* ordered TlBr₀.₈I₀.₂ in C2/m: GW (G0W0@PBEsol) calculated band-gap energy 3.03 eV
* CGeSiSn in I2₁2₁2₁, -1% uniaxial strain along [010]: HSEsol calculated band-gap energy 0.87 eV
* PPt₂ in I4/mcm, on the lattice of Ni2P: DFT (PBEsol) calculated band-gap energy 0.00 eV
* Cd6Se4TeS in C222: TPSSh calculated band-gap energy 1.33 eV
* TiNb2Sn in P42/mmc: hybrid DFT (HSE06) calculated band-gap energy 0.00 eV
* Bi3SbTe6 in R-3m, R-3m order with 0% unlike pairs: hybrid DFT (HSE06) calculated band-gap energy 0.68 eV
* Cs₂Li₂Se₄Zr in C222: hybrid DFT (HSE06) calculated band-gap energy 3.45 eV
* OF2 in Pnma, at 4 GPa: HSE06+D3(BJ) calculated band-gap energy 5.03 eV
* Al₂LaO₆Sc in P3̄m1, +1.5% uniaxial strain along [11-20], other dimensions held: hybrid DFT (HSE06) calculated band-gap energy 5.04 eV
* CuInSn₆ in R3̄, -3.6% uniaxial strain along [1-100], other dimensions held: hybrid DFT (HSE06) calculated band-gap energy 0.00 eV
* CoCu₃Pt₄ in I4/mmm: PBEsol+DMFT calculated band-gap energy 0.00 eV
* AsBBaIr₂ in I4mm: DFT (PBEsol) calculated band-gap energy 0.00 eV
* ordered Ta₀.₂₅Nb₀.₇₅W₀.₅Mo₁.₅ in Immm, at 12 GPa: SOGGA calculated band-gap energy 0.00 eV
* BaCdF₈H₄ in F222: DD-PBE0 calculated band-gap energy 11.24 eV
* AuNaS in P6₃/mmc: PBEsol+SOC calculated band-gap energy 0.15 eV
* NiAs-type BaO in P63/mmc, -2.4% biaxial strain in the (11-20) plane: evGW0@r²SCAN calculated band-gap energy 3.89 eV [measured: unstrained BaO (phase not stated): band gap = 3.8 eV (123 to 303 K)]